Calculated properties

Task: estimate the HSE06 result for a neutral I vacancy (next to 1 Cs, 3 In and 2 K) in CsKIn2I4 (P2/m) (32-atom cell).
Answer: average nearest-neighbor outward relaxation at the defect site -0.175 Å and maximum host-atom displacement 0.879 Å

Q: What does HSE06 give for neutral Va_Li (12-fold site) in Li10N3Br (P-6m2) (supercell size: 28 atoms)?
A: The average nearest-neighbor outward relaxation at the defect site is 0.055 Å and the maximum host-atom displacement is 0.248 Å.

Task: estimate the r2SCAN result for a neutral Nb-on-Mo antisite in NbW5Mo2 (I4/mmm) (32-atom cell).
Answer: average nearest-neighbor outward relaxation at the defect site 0.019 Å and maximum host-atom displacement 0.019 Å

Task: estimate the r2SCAN result for neutral Cu_Si (next to 6 Cu, 2 Hf and 1 Ti) in Hf2TiCu4Si4 (C2/m) (supercell size: 33 atoms).
Answer: average nearest-neighbor outward relaxation at the defect site 0.027 Å and maximum host-atom displacement 0.086 Å

Q: What does r2SCAN give for a neutral Sc-on-Ba antisite in Ba2ScPbO6 (Fm-3m) (30-atom cell)?
A: The average nearest-neighbor outward relaxation at the defect site is -0.087 Å and the maximum host-atom displacement is 0.951 Å.

Q: What does r2SCAN give for a neutral Sn vacancy in La9ScSn2 (P4/mmm) (24-atom cell)?
A: The average nearest-neighbor outward relaxation at the defect site is 0.059 Å and the maximum host-atom displacement is 0.104 Å.

Q: What does r2SCAN give for neutral Va_Au in AuInSb (P3m1) (supercell size: 27 atoms)?
A: The average nearest-neighbor outward relaxation at the defect site is 0.025 Å and the maximum host-atom displacement is 0.582 Å.

Q: What does r2SCAN give for a neutral Zr-on-Ir antisite in Zr3IrN (Cmcm) (30-atom cell)?
A: The average nearest-neighbor outward relaxation at the defect site is 0.059 Å and the maximum host-atom displacement is 0.090 Å.

Q: What does r2SCAN give for a neutral Sc vacancy in Sc6BiO12 (R-3) (38-atom cell)?
A: The average nearest-neighbor outward relaxation at the defect site is 0.291 Å and the maximum host-atom displacement is 0.765 Å.

Q: What does r2SCAN give for neutral Va_Al in Sc3InAl2N6 (P2/m) (supercell size: 24 atoms) (remark: doubtful: the cell, or its vacuum, may be too small for this result)?
A: The average nearest-neighbor outward relaxation at the defect site is 0.260 Å and the maximum host-atom displacement is 0.737 Å.

Task: estimate the r2SCAN result for neutral Va_Ga in Sc2CuGa2 (P4/mbm) (supercell size: 30 atoms).
Answer: average nearest-neighbor outward relaxation at the defect site -0.023 Å and maximum host-atom displacement 0.475 Å

Task: estimate the r2SCAN result for neutral Va_Mg in BaMgAg (P4/nmm) (supercell size: 24 atoms).
Answer: average nearest-neighbor outward relaxation at the defect site 0.096 Å and maximum host-atom displacement 0.106 Å

Q: What does r2SCAN give for neutral Va_Al (next to 3 Ag and 9 Al) in Ag3Al5 (P2/m) (supercell size: 32 atoms)?
A: The average nearest-neighbor outward relaxation at the defect site is -0.026 Å and the maximum host-atom displacement is 0.065 Å.

Task: estimate the r2SCAN result for neutral Cr_V in TiVCrMn (F-43m) (supercell size: 32 atoms).
Answer: average nearest-neighbor outward relaxation at the defect site -0.029 Å and maximum host-atom displacement 0.039 Å

Q: What does r2SCAN give for neutral Va_As (site 2 of 2) in InGaAs2 (C222) (supercell size: 24 atoms)?
A: The average nearest-neighbor outward relaxation at the defect site is -0.094 Å and the maximum host-atom displacement is 0.524 Å.

Task: estimate the r2SCAN result for neutral Va_Pd (site 2 of 5) in Pd14InSb (P4/mmm) (supercell size: 32 atoms).
Answer: average nearest-neighbor outward relaxation at the defect site -0.031 Å and maximum host-atom displacement 0.045 Å

Task: estimate the r2SCAN result for neutral Ni_In in NiAu2In (P4/mmm) (supercell size: 32 atoms).
Answer: average nearest-neighbor outward relaxation at the defect site -0.072 Å and maximum host-atom displacement 0.125 Å

Q: What does PBEsol give for neutral Va_Yb in C15 YbNi2 (supercell size: 24 atoms)?
A: The average nearest-neighbor outward relaxation at the defect site is -0.039 Å.

Q: What does PBEsol give for neutral Va_O in beta-MnO2 (P4_2/mnm) (supercell size: 24 atoms)?
A: The average nearest-neighbor outward relaxation at the defect site is 0.084 Å and the maximum host-atom displacement is 0.145 Å.

Task: estimate the r2SCAN result for neutral Va_Pt (site 3 of 6) in Ir2Pt6GeSi7 (Pm) (supercell size: 32 atoms).
Answer: average nearest-neighbor outward relaxation at the defect site -0.096 Å and maximum host-atom displacement 0.209 Å

Q: What does r2SCAN give for neutral Ta_W in TaWMo2 (P4/mmm) (supercell size: 32 atoms)?
A: The average nearest-neighbor outward relaxation at the defect site is 0.019 Å and the maximum host-atom displacement is 0.019 Å.

Task: estimate the r2SCAN result for a neutral W-on-Na antisite (site 3 of 3) in Na3WO3F3 (R3) (30-atom cell).
Answer: average nearest-neighbor outward relaxation at the defect site -0.250 Å and maximum host-atom displacement 1.010 Å

Q: What does r2SCAN give for a neutral Si vacancy in AuSiAs (P1) (36-atom cell)?
A: The average nearest-neighbor outward relaxation at the defect site is -0.324 Å and the maximum host-atom displacement is 0.974 Å.

Q: What does r2SCAN give for neutral Va_Ti (5-fold site) in Ti10Ge3Si3 (P-62m) (supercell size: 32 atoms)?
A: The average nearest-neighbor outward relaxation at the defect site is -0.009 Å and the maximum host-atom displacement is 0.075 Å.

Q: What does r2SCAN give for a neutral Zn vacancy in Y4Au3Zn (P4/mmm) (32-atom cell)?
A: The average nearest-neighbor outward relaxation at the defect site is -0.039 Å and the maximum host-atom displacement is 0.189 Å.

Q: What does r2SCAN give for a neutral As vacancy (site 5 of 5) in Ga7P2As5 (Cm) (28-atom cell)?
A: The average nearest-neighbor outward relaxation at the defect site is -0.191 Å and the maximum host-atom displacement is 0.512 Å.

Q: What does r2SCAN give for neutral Va_Cu (site 2 of 11) in Cu11Sb3 (Pm) (supercell size: 28 atoms)?
A: The average nearest-neighbor outward relaxation at the defect site is -0.010 Å and the maximum host-atom displacement is 0.170 Å.

Q: What does r2SCAN give for neutral Va_Se in MgZn3Se4 (P-43m) (supercell size: 32 atoms)?
A: The average nearest-neighbor outward relaxation at the defect site is -0.255 Å and the maximum host-atom displacement is 0.679 Å.

Task: estimate the PBEsol result for neutral Va_Al in SrAl2As2 (P6_3/mmc) (supercell size: 40 atoms).
Answer: average nearest-neighbor outward relaxation at the defect site -0.540 Å and maximum host-atom displacement 1.260 Å

Q: What does r²SCAN+D3(BJ) give for neutral Va_Se (site 2 of 4) in Ga8TeSe4S3 (P3m1) (supercell size: 48 atoms)?
A: The average nearest-neighbor outward relaxation at the defect site is -0.315 Å and the maximum host-atom displacement is 0.319 Å.

Q: What does r2SCAN give for a neutral Ge vacancy in RuNiGe4 (Fmmm) (24-atom cell)?
A: The average nearest-neighbor outward relaxation at the defect site is 0.043 Å and the maximum host-atom displacement is 0.432 Å.

Task: estimate the r2SCAN result for neutral Va_Ge (next to 2 Ge and 8 Mo) in Ti2Mo8Ge3Si3 (P1) (supercell size: 32 atoms).
Answer: average nearest-neighbor outward relaxation at the defect site -0.046 Å and maximum host-atom displacement 0.225 Å